Formula  System  Functional  Remark  Result
rock salt Al0.67Sc0.33N with Ga on 33.3% of the cation sites  stress-free, one quasi-random Sc16Al16Ga16N48 cell  r2SCAN+rVV10  -  volume per cation site 19.39 Å³
polar orthorhombic (Pca21) HfO2  (111) film at +3% biaxial strain, uniform polarization reversal with oxygen crossing the cation planes, through Pbcm  r2SCAN+rVV10  -  volume per cation site (at the transition state) 33.61 Å³; calculated band gap (at the transition state) 4.74 eV
wurtzite AlN with La on 8.33% of the cation sites  (0001) film at +1% biaxial strain, one quasi-random Al44La4N48 cell  r2SCAN+rVV10  -  volume per cation site 22.51 Å³; c/a ratio 1.570; mean internal parameter u 0.3857; mean in-plane stress (positive if tensile) 3.9 GPa
GaN (wurtzite), La content 33.3% of cation sites  film orientation (0001), 0% biaxial strain, Ga<sub>32</sub>La<sub>16</sub>N<sub>48</sub> simulation cell, one quasi-random structure  r2SCAN+rVV10  -  volume per cation site 28.14 Å³; c/a ratio 1.609; mean internal parameter u 0.3803; mean in-plane stress (positive if tensile) 0.0 GPa
polar orthorhombic (Pca21) Hf0.5Zr0.5O2 with Y on 3.12% of the cation sites, Ga on 3.12% of the cation sites and compensating vacancies on 1.56% of the O sites  stress-free, one quasi-random Hf15Zr15YGaO63 cell  r2SCAN+rVV10  -  volume per cation site 33.58 Å³; mean polar displacement of the anions from their fluorite sites 0.263 Å
polar orthorhombic (Pca21) HfO2 with Gd on 6.25% of the cation sites and compensating vacancies on 1.56% of the O sites  (111) film at -3% biaxial strain, one quasi-random Hf30Gd2O63 cell  r2SCAN+rVV10  -  volume per cation site 32.48 Å³; mean polar displacement of the anions from their fluorite sites 0.283 Å; mean in-plane stress (positive if tensile) -12.9 GPa
antipolar orthorhombic (Pbca) ZrO2 with Ge on 6.25% of the cation sites  clamped to the polar phase's (111) plane at +2% biaxial strain, in its own lowest orientation, one quasi-random Zr30Ge2O64 cell  r2SCAN+rVV10  -  volume per cation site 34.18 Å³; mean in-plane stress (positive if tensile) 7.2 GPa
tetragonal (P42/nmc) phase of HfO<sub>2</sub> doped with Al on 12.5% of cation sites, with 3.12% of the O sites vacant for charge compensation  in-plane cell vectors of the polar phase's (111) plane scaled by 0% biaxial strain, own orientation of lowest energy, one special quasi-random Hf<sub>28</sub>Al<sub>4</sub>O<sub>62</sub> cell  r2SCAN+rVV10  the tetragonal cell is distorted, and is tetragonal only on average  volume per cation site 32.94 Å³; mean in-plane stress (positive if tensile) 1.0 GPa